With r2SCAN+U, we obtain for Fr2CrF5 in P4/mmm, tetragonal a mean spins with what they induce (Cr) of 3 μB.
Calculations on HfGeVO6 in P4_2nm, tetragonal with r2SCAN+U yield a mean spins with what they induce (V) of 1 μB.
Calculations on Tutton's salt Cs2Mn(SO4)2·6H2O with r2SCAN+U yield a mean spins with what they induce (Mn) of 5 μB.
Calculations on K2CrTe3O12 in C2/m, monoclinic with DFT-r2SCAN yield a mean spins with what they induce (Cr) of 2 μB.
Calculations on FrFeSe2 in C2/c, monoclinic with DFT-r2SCAN yield a mean spins with what they induce (Fe) of 4.22 μB.
Calculations on perovskite NaVF3 with r2SCAN+U yield a mean spins with what they induce (V) of 3 μB.
With DFT-r2SCAN, we obtain for GdYO2 in P6_3/mmc, hexagonal a mean spins with what they induce (Gd) of 7.23 μB.
With DFT-r2SCAN, we obtain for CaFeRuAs2 in I-4m2, tetragonal a mean spins with what they induce (Fe) of 2.75 μB.
Calculations on Li5OsO5 in C2/m, monoclinic with DFT-r2SCAN yield a mean spins with what they induce (Os) of 2.57 μB.
With DFT-r2SCAN, we obtain for MnFe3Te4 in Cm, monoclinic a mean spins with what they induce (Mn) of 4.13 μB.
Calculations on C12H24Cl2CuMn2N4O8 in P-1, triclinic with r2SCAN+rVV10 yield a mean spins with what they induce (Cu) of 1 μB and a mean spins with what they induce (Mn) of 5 μB.
Calculations on strontium nickel molybdate (Sr2NiMoO6) in P2_1/c, monoclinic with r2SCAN+U yield a mean spins with what they induce (Ni) of 2 μB.
With r2SCAN+U, we obtain for LiVHP2O7 in P-1, triclinic a mean spins with what they induce (V) of 3 μB.
Calculations on TiVCo in Cmcm, orthorhombic with DFT-r2SCAN yield a mean spins with what they induce (Co) of 0.82 μB.
With DFT-r2SCAN, we obtain for WCoNi2 in I-4m2, tetragonal a mean spins with what they induce (Co) of 0.63 μB.
With r2SCAN+U+rVV10, we obtain for PbV2Cl6 in P-31m, trigonal a mean spins with what they induce (V) of 3 μB.
With r2SCAN+U, we obtain for EuGa4 in I4/mmm, tetragonal a mean spins with what they induce (Eu) of 7.02 μB.
With DFT-r2SCAN, we obtain for MgV2O4 in P-1, triclinic a mean spins with what they induce (V) of 1.86 μB.
Calculations on EuCu2 in Imma, orthorhombic with r2SCAN+U yield a mean spins with what they induce (Eu) of 7.19 μB.
With DFT-r2SCAN, we obtain for TiCrSi in P4/nmm (remark: With all its spins parallel, the crystal lies 179 meV per spin above this order in r2SCAN, which is far less than in the model. So its spins don't follow the model, and none of these values can be relied on) a mean spins with what they induce (Cr) of 2.46 μB.
Calculations on CaLaFeCrO6 in Pc, monoclinic with r2SCAN+U yield a mean spins with what they induce (Fe) of 5 μB and a mean spins with what they induce (Cr) of 2 μB.
Calculations on Cu6MgO8 in Fm-3m, cubic with DFT-r2SCAN yield a mean spins with what they induce (Cu) of 0.53 μB.
With DFT-r2SCAN, we obtain for K3OsO4(OH)2 in P2_1/m, monoclinic a mean spins with what they induce (Os) of 1 μB.
Calculations on VSeBr in C2/m with r2SCAN+rVV10 yield a mean spins with what they induce (V) of 2 μB.
Calculations on NiPt2O6 in P-31m, trigonal with DFT-r2SCAN yield a mean spins with what they induce (Ni) of 3.99 μB.
With DFT-r2SCAN, we obtain for Ba3ReO5Cl2 in Cmcm a mean spins with what they induce (Re) of 1 μB.
Calculations on Tl2GdP2S7 in C2/m with r2SCAN+rVV10 yield a mean spins with what they induce (Gd) of 7 μB.
Calculations on olivine-type lithium cobalt(II) phosphate with r2SCAN+U yield a mean spins with what they induce (Co) of 3 μB.
Calculations on RbFeSe2 in C2/c, monoclinic with DFT-r2SCAN yield a mean spins with what they induce (Fe) of 4.15 μB.
Calculations on CsLiMnCl4 in P2_1/m, monoclinic with r2SCAN+U+rVV10 yield a mean spins with what they induce (Mn) of 5 μB.
Calculations on CaTi2O4-type iron(II) chromite with DFT-r2SCAN yield a mean spins with what they induce (Fe) of 3.99 μB and a mean spins with what they induce (Cr) of 2.92 μB.
With r2SCAN+U+rVV10, we obtain for Rb2NaCrCl6 in Fm-3m, cubic a mean spins with what they induce (Cr) of 3 μB.